{"compound": "AlF3(01-12)/AlN(10-10) heterojunction", "method": "r2SCAN+rVV10 with HSE06 band edges", "VBM of the film relative to the substrate [eV]": -4.44, "CBM of the film relative to the substrate [eV]": 0.66}